Ba2ZnCd3Al2Si2 (C2, No. 5) by DFT-r2SCAN => density of electronic states g(E) within roughly 0.4 eV on either side of the Fermi level 0.292 states/eV per atom, Γ-point frequency of the computational cell's topmost phonon branch 339.0 cm⁻¹
Y3SbSe2 (Immm, No. 71) by BEEF-vdW (remark: doubtful: it includes the strain energy of another functional's geometry) => enthalpy of formation -1.5 eV/atom
AuCd2GaTe4 (I-42m) by SevenNet-0 (machine-learned potential) => lowest zone-center optical phonon frequency (negative if imaginary) 29.97 cm⁻¹
La2Pd2ZnHgGa4 (C222, No. 21) by PET-OMat-S (machine-learned potential) => V/N 21 A^3/atom
Pd4Si (Cmmm, No. 65) by DFT-PBEsol => enthalpy of formation -0.5 eV/atom
Mo2W2Se7S (Cm, No. 8), under uniaxial strain of -1.5% in the [001] direction by GFN1-xTB (tight binding) (remark: doubtful: it relaxed to a cell whose proportions differ from the given one's by over 8%; without LO-TO splitting) => highest Γ-point phonon frequency 354 cm⁻¹
Cu4Sn (I4/m), -0.8% biaxial strain in the (001) plane by DFT-HSE06 => computed VBM–CBM gap 0.0 eV
hexagonal gallium sesquisulfide by DFT-HSE06 => computed VBM–CBM gap 3.0 eV [experiment: Ga2S3 (Cc): band gap 3.2 eV]
MgMoSe4 (C2/c, No. 15), (010) in-plane biaxial strain of +3%, no out-of-plane cell relaxation by rVV10 (remark: without LO-TO splitting) => highest Γ-point phonon frequency 312 cm⁻¹
La2Ir2Ni (Immm, No. 71), ε_biax = +4.5% in the (001) plane by DFT-PBEsol (remark: without LO-TO splitting) => highest Γ-point phonon frequency 177 cm⁻¹
Co6Zn3Si2Ge (Cmmm, No. 65) by DFT-PBEsol (remark: without LO-TO splitting) => highest Γ-point phonon frequency 382 cm⁻¹
LaYGa2 (P4/mmm, No. 123) by DFT-HSE06 => V/N 25 A^3/atom